Simulation summary

When the reaction cyclo[C(C(C)(CH2))CHCC(C)CHCH]* → CH2C(C)C(CHC)CHCHCC* on Ru(10-11) is calculated with rev-vdW-DF2 (remark: not checked against measurements), the reaction energy at infinite separation of the adsorbed species is -0.21 eV. When the surface reaction Mo(CH₂CHCHCH₂)₂_ads → Mo(CH₂CHCHCH₂)_ads + CH₂CHCHCH₂_ads over Mo(110) is calculated with optB88-vdW//rev-vdW-DF2 (remark: this method puts whole depositions too far uphill), the reaction energy at infinite separation of the adsorbed species is -0.07 eV.